β-Si3N4(0001) with 6.0 OH and 6.0 NH per nm², carrying the product of O-H* + Ru(PhEt)(Et-chd) → O-Ru(PhEt)(Et-chd·H)*, reaction Ru(PhEt)(Et-chd·H)* + H2 → RuH(PhEt)(Et-chd·H)* + H* (with that H on an atom that held the fragment), 1.50 nm² cell, gas at 10 Pa by transition-state theory on ωB97M-V//r²SCAN+rVV10 (remark: not checked against measurements; a by-product's leaving isn't counted; a lower path may exist; a product has no bond to the surface, and might desorb; other bonds change too; the product can fall back, so it assumes a further step that takes 1 s; the slab has a lower form; with estimated vibrations) → log10 of the net turnover frequency in s⁻¹ at 150 °C, neglecting competing reactions -7.9, log10 of the net turnover frequency in s⁻¹ at 250 °C, neglecting competing reactions -5.8, log10 of the net turnover frequency in s⁻¹ at 350 °C, neglecting competing reactions -5.2, log10 of the net turnover frequency in s⁻¹ at 450 °C, neglecting competing reactions -6.0
clean Cu(110), reaction MoCl5 → MoCl4* + Cl* at a full inhibitor layer of butanethiol (bound by BuSH → C4H9S* + ½ H2; 5.6 per nm²), less one molecule per cell,, at a gas pressure of 10 Pa, in a 1.08 nm² simulation cell by transition-state theory on optB88-vdW//r²SCAN+rVV10 (remark: not checked against measurements; from a constrained structure, not a true saddle; the adsorbed precursor is ionized, so this holds only at about one per cell; the inhibitors move aside, over an unknown barrier; the top may be a constrained point on the way into the layer; with estimated vibrations) → log10 of the net turnover frequency in s⁻¹ at 250 °C, neglecting competing reactions 4.1, log10 of the net turnover frequency in s⁻¹ at 400 °C, neglecting competing reactions 3.8, log10 of the net turnover frequency in s⁻¹ at 550 °C, neglecting competing reactions 0.9